First-principles data

[r²SCAN+rVV10] Ba2PdBi3 (Pmm2): interband contribution to ε_2 at 0.5 eV = 15, interband contribution to ε_2 at 0.75 eV = 13, interband contribution to ε_2 at 1 eV = 22, interband contribution to ε_2 at 1.25 eV = 22, interband contribution to ε_2 at 1.5 eV = 20, interband contribution to ε_2 at 2 eV = 16
[r²SCAN] LiBa2AlSi2 (Ibam): interband contribution to ε_2 at 0.5 eV = 7.1, interband contribution to ε_2 at 0.75 eV = 5.8, interband contribution to ε_2 at 1 eV = 5.9, interband contribution to ε_2 at 1.25 eV = 7.9, interband contribution to ε_2 at 1.5 eV = 10, interband contribution to ε_2 at 2 eV = 16
[r²SCAN] Mo3SnN (Pm-3m): interband contribution to ε_2 at 3 eV = 20, interband contribution to ε_2 at 5 eV = 7.7
[r²SCAN] La3Rh2Pd2Sn4 (Immm): interband contribution to ε_2 at 3 eV = 11, interband contribution to ε_2 at 5 eV = 7.3
[r²SCAN] Ho3Ag4Sn4 (Immm): interband contribution to ε_2 at 3 eV = 20, interband contribution to ε_2 at 5 eV = 7.2
[r²SCAN] lanthanum nickel carbide (Cc): interband contribution to ε_2 at 3 eV = 11, interband contribution to ε_2 at 5 eV = 5.3
[r²SCAN+rVV10] Ba2GaN (Pnma): interband contribution to ε_2 at 0.5 eV = 42, interband contribution to ε_2 at 0.75 eV = 24, interband contribution to ε_2 at 1 eV = 15, interband contribution to ε_2 at 1.25 eV = 5.6, interband contribution to ε_2 at 1.5 eV = 3.2, interband contribution to ε_2 at 2 eV = 6.4
[r²SCAN] Pd5AuGa6 (Cmmm): interband contribution to ε_2 at 3 eV = 9.2, interband contribution to ε_2 at 5 eV = 8.0
[r²SCAN] HoNiAl4 (Cmcm): interband contribution to ε_2 at 0.5 eV = 55, interband contribution to ε_2 at 0.75 eV = 44, interband contribution to ε_2 at 1 eV = 33, interband contribution to ε_2 at 1.25 eV = 32, interband contribution to ε_2 at 1.5 eV = 31, interband contribution to ε_2 at 2 eV = 24
[r²SCAN] Sc4GaC2As (P-6m2): interband contribution to ε_2 at 0.5 eV = 6.0, interband contribution to ε_2 at 0.75 eV = 8.5, interband contribution to ε_2 at 1 eV = 13, interband contribution to ε_2 at 1.25 eV = 20, interband contribution to ε_2 at 1.5 eV = 17, interband contribution to ε_2 at 2 eV = 13
[r²SCAN+rVV10] K2BaHgAs2 (Pmc21): interband contribution to ε_2 at 0.5 eV = 1.4, interband contribution to ε_2 at 0.75 eV = 1.8, interband contribution to ε_2 at 1 eV = 2.5, interband contribution to ε_2 at 1.25 eV = 3.7, interband contribution to ε_2 at 1.5 eV = 5.1, interband contribution to ε_2 at 2 eV = 11
[r²SCAN] Ba3Ir4Ge16 (I4/mmm): interband contribution to ε_2 at 0.5 eV = 73, interband contribution to ε_2 at 0.75 eV = 50, interband contribution to ε_2 at 1 eV = 33, interband contribution to ε_2 at 1.25 eV = 26, interband contribution to ε_2 at 1.5 eV = 18, interband contribution to ε_2 at 2 eV = 18
[r²SCAN] Ag3In8Ga (Pm-3m): interband contribution to ε_2 at 0.5 eV = 129, interband contribution to ε_2 at 0.75 eV = 52, interband contribution to ε_2 at 1 eV = 45, interband contribution to ε_2 at 1.25 eV = 58, interband contribution to ε_2 at 1.5 eV = 49, interband contribution to ε_2 at 2 eV = 18
[r²SCAN] TiTa3Co2 (Fmm2): interband contribution to ε_2 at 3 eV = 21, interband contribution to ε_2 at 5 eV = 12
[r²SCAN] ScCo4Al (F-43m): interband contribution to ε_2 at 3 eV = 14, interband contribution to ε_2 at 5 eV = 9.8
[r²SCAN] Cu3TiTe2Se2 (Cmm2): interband contribution to ε_2 at 3 eV = 6.4, interband contribution to ε_2 at 5 eV = 5.2